Calculated properties

According to BEEF-vdW, Nb<sub>2</sub>Mo<sub>2</sub>S<sub>7</sub>Se (space group P3m1) has a density of states within about 0.4 eV of the Fermi level of 0.370 states/eV per atom.
According to HSE06 hybrid DFT, the (100) surface of MgNiO3 (space group Pnma) (7.7 Å film) has a computed smallest direct gap of 1.143 eV.
At the EAM (force field) level, the (110) surface of Ta3Ag2 (space group I4/mmm) (7.1 Å film) shows a surface energy of 1.53 J/m2.
According to GGA-PBEsol, the V<sub>Ge</sub> (q = 0) defect (5-fold site) in La<sub>3</sub>Pt<sub>4</sub>Ge<sub>4</sub> (space group Immm) (33-atom supercell, referenced to the pure elements) has a defect formation energy of 2.45 eV.
According to r2SCAN meta-GGA, a neutral In vacancy in LiZrNiIn (space group F-43m) (32-atom cell) has a mean outward shift of the defect site's first shell of neighbours of -0.089 Å and a largest shift of a host atom of 0.210 Å.
According to GGA-PBEsol, Pd<sub>2</sub>AuCu<sub>3</sub>(110) surface (space group P4/mmm) (6.4 Å thick) has a surface energy of 1.58 J/m2.
At the GGA-PBEsol level, the (10-11) surface of Sc4HfAl2 (space group R-3m) (4.1 Å film) shows a work function of 3.49 eV.
At the HSE03 level, L12 FePd<sub>3</sub>(311) surface (6.9 Å thick) (remark: doubtful: the cells may be in different spin or electronic states, so their differences needn't come from the stated change) shows a net moment of 1.13 μB/atom.
According to r2SCAN meta-GGA, Ni<sub>2</sub>InTaO<sub>6</sub> (space group R3) has a largest spin moment on one atom of 1.637 μB.
At the HSE06 hybrid DFT level, the N<sub>S</sub> defect (site 5 of 7) in Cd<sub>2</sub>Zn<sub>5</sub>S<sub>7</sub> (space group R3m) (1/21 substitution) (remark: doubtful) shows a net spin moment of the cell of 0.000 μB and a largest spin moment on one atom of 0.089 μB.
According to r2SCAN meta-GGA, the La<sub>Al</sub> (q = 0) defect in LaPt<sub>3</sub>Al<sub>2</sub> (space group Cmcm) (24-atom simulation cell) has a density of states within about 0.4 eV of the Fermi level of 0.436 states/eV per atom.
At the r2SCAN meta-GGA level, Cd substituting for Pd (site 4 of 4) in Pd9ZnBi2 (space group P4/mmm) (5.56% Cd) shows a lattice constant a of 4.053 Å, a lattice constant c of 12.09 Å, a mean distance from the doped site to its 12 nearest neighbours of 2.891 Å and a change in volume per atom of 1.493 %.
At the GGA-PBEsol level, TiCo<sub>3</sub>Al<sub>2</sub>(010) surface (space group Cmmm) (12.2 Å thick) shows a surface energy of 2.28 J/m2.
At the DFT-LDA level, a neutral P vacancy (site 2 of 5) in Al8P7As (space group Amm2) (32-atom cell) (remark: doubtful) shows a net spin moment of the cell of 0.999 μB.
According to r2SCAN meta-GGA, HfTi2MoN4 (space group P2/m) has a density of 8.667 g/cm³, a mean distance to the nearest neighbour of 2.147 Å, a lattice constant a of 5.299 Å, a lattice constant b of 3.066 Å, a lattice constant c of 10.21 Å and a β of the conventional cell of 100.0 °.
According to r2SCAN meta-GGA, the Mo<sub>Mn</sub> defect in L21 MnFe<sub>2</sub>Al (1/8 substitution) (remark: not the ground state; doubtful) has a density of states within about 0.4 eV of the Fermi level of 0.955 states/eV per atom, a spin polarisation near the Fermi level of -46.24 %, a net spin moment of the cell of 57.27 μB and a largest spin moment on one atom of 2.819 μB.